DFT results

otherwise hydrogen-terminated silicon (001)-(2×1) with one gallium atom just below the adsorption site, reaction SiHCl3(g) → SiHCl2* + Cl* (dissociative adsorption) at the two atoms of one dimer (bare Si and bare Si), 2.36 nm² surface cell by rev-vdW-DF2//r²SCAN+rVV10 (remark: r2SCAN+rVV10 missed its lab check on barriers) → barrier height referenced to the adsorbed state 0.42 eV, saddle-point energy relative to the separated reactants 0.06 eV, Ea,rev 1.77 eV, ΔE‡_overall, largest rise from any state to a subsequent one 0.42 eV
hydroxylated (-111) surface of monoclinic ZrO2, bearing 4.5 bridging OH groups per square nanometre, reaction O-H* + O-Zr(NEtMe)3* → (O)2Zr(NEtMe)2* + HNEtMe (later ligand exchange; following O-H* + Zr(NEtMe)4 → O-Zr(NEtMe)3* + HNEtMe; the grafted Zr is bonded to two O of the surface), 1.33 nm² surface cell by r²SCAN+rVV10 (remark: this method missed its lab check on barriers) → activation energy 1.16 eV, backward barrier from the adsorbed products 0.55 eV
amorphous Si2N2O (1.7 NH2/nm², 3.4 OH/nm², 3.4 NH/nm²), reaction aniline → NHPh* + H* (by N-H scission, opening one of the surface's Si-N bonds), 1.18 nm² supercell by ωB97M-V//r²SCAN+rVV10 (remark: r2SCAN+rVV10 missed its lab check on barriers; its edge-sharing tetrahedra may be unusually reactive; one patch of a glass that a learned potential made; the slab has a lower form) → surface reaction barrier starting from the adsorbed state 1.83 eV, ETS − E(separated reactants) 0.99 eV
amorphous SiO2 surface bearing 1.4 free OH groups per square nanometer, etch step (*O)3SiF + HF(g) + HF(g) → (*O)2SiF2 + *OH + HF(g) (HF breaking the Si-O back bond, with a second HF as the proton's relay), central Si with r(Si–F) = 1.58 Å and r(Si–O) = 1.62, 1.64, 1.66 Å before reaction, scissile bond 1.66 Å, A_cell = 1.45 nm² by rev-vdW-DF2//r²SCAN+rVV10 (remark: r2SCAN+rVV10 missed its lab check on barriers; a lower adsorbed state, with the proton already passed, may exist; one patch of a glass that a learned potential made; one site of one small amorphous model; the surface is metastable, as it has a lower form) → E_act (adsorbed reactants → TS) 0.93 eV
non-crystalline InGaZnO4 with 6.9 surface OH per nm², reaction O-SiH2(NHtBu)* + H2O → O-SiH2(OH)* + tBuNH2 (co-reactant's ligand exchange; following O-H* + SiH2(NHtBu)2 → O-SiH2(NHtBu)* + tBuNH2; the grafted Si is bonded to one O of the surface), 1.16 nm² surface cell by RPBE//r²SCAN+rVV10 (remark: r2SCAN+rVV10 missed its lab check on barriers; one patch of a glass that a learned potential made) → barrier height referenced to the adsorbed state 0.60 eV, saddle-point energy relative to the separated reactants 0.44 eV, backward barrier from the adsorbed products 0.70 eV, energetic span δE, max(Ej − Ei) with state j after state i, desorption included 0.60 eV
amorphous Si3N4 with 4.3 NH2 and 4.3 NH per nm², reaction N-H* + Si2H6 → N-SiH3* + SiH4, 1.16 nm² cell by HSE06-D3(BJ)//r²SCAN+rVV10 (remark: r2SCAN+rVV10 missed its lab check on barriers; a lower path may exist; its edge-sharing tetrahedra may be unusually reactive; one patch of a glass that a learned potential made; the slab has a lower form) → surface reaction barrier starting from the adsorbed state 1.33 eV, ETS − E(separated reactants) 0.68 eV
H-terminated Si(111) with one H per top-layer Si atom, etch step (*Si)3SiH + H2O(g) + H2O(g) → (*Si)3Si(OH) + H2(g) + H2O(g) (H2O replacing H, with a second H2O as the proton's relay), 1.15 nm² surface cell by ωB97M-V//r²SCAN+rVV10 (remark: r2SCAN+rVV10 missed its lab check on barriers) → E(TS) − E(adsorbed state) 1.47 eV, transition-state energy vs. reactants at infinite separation 0.99 eV, backward barrier from the adsorbed product state 1.85 eV, highest overall barrier between any state and a later state, with the desorption step counted 1.47 eV
otherwise H-covered Ge(001)-2×1 at ε∥ = +1.5%, reaction Cl* + H* → HCl(g) (recombinative desorption) at the two atoms of one dimer (Ge-Cl and Ge-H), 2.64 nm² surface cell by r²SCAN+rVV10 (remark: this method missed its lab check on barriers; no saddle was found) → activation energy 2.12 eV
Cl-covered Ge(001)-2×1, reaction H2(g) + Cl* → H* + HCl(g) (exchange with a surface group; the two bonds swap partners) at a surface Sn atom next to Ge, 2.56 nm² cell by HSE06-D3(BJ)//r²SCAN+rVV10 (remark: not checked against measurements) → barrier height referenced to the adsorbed state 1.71 eV, saddle-point energy relative to the separated reactants 1.65 eV, backward barrier from the adsorbed products 1.20 eV, energetic span δE, max(Ej − Ei) with state j after state i, desorption included 1.71 eV
non-crystalline Al2O3 with 7.2 surface OH groups per square nanometer, reaction Si2H6 → SiH2(SiH3)* + H*, 1.11 nm² supercell by HSE06-D3(BJ)//r²SCAN+rVV10 (remark: r2SCAN+rVV10 missed its lab check on barriers; a lower path may exist; includes a surface proton's move; one patch of a glass that a learned potential made; the saddle may be that of another motion; the slab has a lower form) → surface reaction barrier starting from the adsorbed state 1.45 eV
bilayer-stepped 4H-SiC(000-1), otherwise H-saturated, reaction Cl* + H* → HCl(g) (recombinative desorption) at an atom of a step's edge and a top atom bonded to it (Si-Cl and C-H), 2.62 nm² surface cell by rev-vdW-DF2//r²SCAN+rVV10 (remark: r2SCAN+rVV10 missed its lab check on barriers; the saddle may be that of another motion) → activation energy 3.51 eV, backward barrier from the adsorbed products 0.09 eV, energetic span δE, max(Ej − Ei) with state j after state i, desorption included 3.74 eV
Si0.5Ge0.5(100)-(2×1), with one Cl on each dimer atom, etch step (*Ge)(*Si)(*SiCl)GeCl + HCl(g) → (*Si)(*SiCl)GeCl2 + *GeH (HCl breaking the Ge-Ge back bond), at the Ge that starts bonded to Cl at 2.16, Si at 2.40, Si at 2.47 and Ge at 2.44 Å, whose 2.44 Å bond breaks, 1.22 nm² cell by rev-vdW-DF2//r²SCAN+rVV10 (remark: r2SCAN+rVV10 missed its lab check on barriers; a lower path may exist; one random arrangement of the alloy) → E_act (adsorbed reactants → TS) 1.72 eV, relative TS energy (separated reactants = 0) 1.56 eV, Ea,rev 1.03 eV, effective activation energy Ea,eff (greatest rise from any state to any later state) 1.72 eV
non-crystalline HfO2 with 6.7 surface OH groups per square nanometer, reaction O-H* + MoO2Br2 → O-MoOBr2(OH)*, 1.19 nm² supercell by rev-vdW-DF2//r²SCAN+rVV10 (remark: r2SCAN+rVV10 missed its lab check on barriers; one patch of a glass that a learned potential made) → surface reaction barrier starting from the adsorbed state 0.41 eV, ETS − E(separated reactants) -1.15 eV
W(110) (clean surface), reaction SiH(NMe2)3 → SiH(NMe2)2* + NMe2* (SiH(NMe2)3 = tris(dimethylamino)silane), 1.13 nm² supercell by RPBE//r²SCAN+rVV10 (remark: r2SCAN+rVV10 missed its lab check on barriers) → surface reaction barrier starting from the adsorbed state 0.16 eV, ETS − E(separated reactants) 0.86 eV
Cu(111) (clean surface), reaction EtI → C2H4I* + H* (by C-H scission; EtI = iodoethane), 0.88 nm² supercell by r²SCAN+rVV10 (remark: this method missed its lab check on barriers; a lower path may exist) → surface reaction barrier starting from the adsorbed state 1.51 eV, ETS − E(separated reactants) 0.65 eV
bare rutile SnO2(110), etch step CHF3(g) → CF2 (near the surface, with no covalent bond to it) + F (on 1 Sn) + H (on 1 O) (CHF3 breaking its C-F bond), 1.29 nm² cell by rev-vdW-DF2//r²SCAN+rVV10 (remark: not checked against measurements; sensitive to the slab's thickness) → E_act (adsorbed reactants → TS) 0.71 eV, relative TS energy (separated reactants = 0) 0.15 eV, effective activation energy Ea,eff (greatest rise from any state to any later state) 0.71 eV
bare cubic TaN(100), distorted, reaction MoO2Cl2 → MoOCl2* + O*, 1.54 nm² cell by optB88-vdW//r²SCAN+rVV10 (remark: r2SCAN+rVV10 missed its lab check on barriers; a higher saddle may lie on the way; its electronic state is in doubt; other bonds change too; the ideal slab's distortion is peculiar to this cell; the saddle may be that of another motion) → surface reaction barrier starting from the adsorbed state 1.17 eV, ETS − E(separated reactants) -4.81 eV
Ru(0001) (clean surface), reaction Mo(MeCp)(CO)2(NO) → Mo(MeCp)(CO)2* + NO* (Mo(MeCp)(CO)2(NO) = dicarbonyl(methylcyclopentadienyl)(nitrosyl)molybdenum), 1.01 nm² supercell by RPBE//r²SCAN+rVV10 (remark: r2SCAN+rVV10 missed its lab check on barriers) → surface reaction barrier starting from the adsorbed state 0.68 eV, ETS − E(separated reactants) -0.91 eV
hydroxylated In2O3 (bixbyite) (111), 3.4 bridging OH/nm^2, reaction O-H* + O-ZnEt* → (O)2Zn* + C2H6 (later ligand exchange; following O-H* + ZnEt2 → O-ZnEt* + C2H6; the grafted Zn is bonded to one O and one OH of the surface), 1.78 nm² surface cell by r²SCAN+rVV10 (remark: this method missed its lab check on barriers; may be largely strain; the saddle covers only part of the step) → activation energy 1.54 eV, backward barrier from the adsorbed products 0.56 eV
amorphous Ta2O5 with 4.7 OH per nm², reaction O-H* + TaCl5 → O-TaCl4* + HCl (first ligand exchange), 1.27 nm² cell by ωB97M-V//r²SCAN+rVV10 (remark: r2SCAN+rVV10 missed its lab check on barriers; one patch of a glass that a learned potential made; other bonds change too) → barrier height referenced to the adsorbed state 0.67 eV, saddle-point energy relative to the separated reactants -1.93 eV, activation energy of the reverse reaction starting from an intermediate 0.07 eV, energetic span δE, max(Ej − Ei) with state j after state i, desorption included 1.00 eV
Mo(110) (clean surface), reaction [C6H17N2Si]* + Mo(PhEt)2 → [C6H17N2Si]Mo(PhEt)* + PhEt (Mo(PhEt)2 = bis(ethylbenzene)molybdenum) at a full inhibitor layer of bis(dimethylamino)dimethylsilane (bound by SiMe2(NMe2)2 → SiC6H17N2* + ½ H2; 2.0 per nm²), 1.54 nm² supercell by optB88-vdW//r²SCAN+rVV10 (remark: not checked against measurements; an unconfirmed saddle) → surface reaction barrier starting from the adsorbed state 2.54 eV
clean GaAs(001) with the β2(2×4) reconstruction, reaction AsH2C(CH3)3(g) → AsHC(CH3)3* + H* (dissociative adsorption; AsHC(CH3)3 goes to the Ga atom and H to the As atom) at a threefold atom at the trench's edge and the dimer atom that it bears (bare Ga and bare As), 2.55 nm² surface cell by ωB97M-V//r²SCAN+rVV10 (remark: r2SCAN+rVV10 missed its lab check on barriers) → barrier height referenced to the adsorbed state 1.45 eV, saddle-point energy relative to the separated reactants 0.23 eV, Ea,rev 1.23 eV
Cl-terminated Si0.75Ge0.25(001)-(2×1), pseudomorphically strained to Si (−1.0%), reaction SiCl2(g) + Cl* → SiCl3* (insertion in a surface bond) at a surface Si atom, 2.36 nm² surface cell by HSE06-D3(BJ)//r²SCAN+rVV10 (remark: not checked against measurements; one random arrangement of the alloy) → barrier height referenced to the adsorbed state 0.29 eV, saddle-point energy relative to the separated reactants -0.07 eV, Ea,rev 1.70 eV, ΔE‡_overall, largest rise from any state to a subsequent one 0.29 eV
six-coordinate site of α-AlF3(01-12), ligand transfer F* + BCl3 → Cl* + BFCl2, which hands Cl to a top Al atom (originally bonded to 6 F; already with 2 Cl in place of as many F), 1.92 nm² surface cell by HSE06-D3(BJ)//r²SCAN+rVV10 (remark: r2SCAN+rVV10 missed its lab check on barriers; a higher saddle may lie on the way; the barrier may be largely the molecule's release from another site) → E(TS) − E(adsorbed state) 2.71 eV, transition-state energy vs. reactants at infinite separation 1.68 eV, backward barrier from the adsorbed product state 0.14 eV
a-WO3 with 4.1 OH/nm² (W native oxide model), reaction HfCp(NMe2)3 → Hf(C5H5)(NMe2)2* + NMe2* (HfCp(NMe2)3 = (cyclopentadienyl)tris(dimethylamido)hafnium), 1.46 nm² supercell by r²SCAN+rVV10 (remark: this method missed its lab check on barriers; one patch of a glass that a learned potential made) → surface reaction barrier starting from the adsorbed state 0.29 eV, ETS − E(separated reactants) -1.50 eV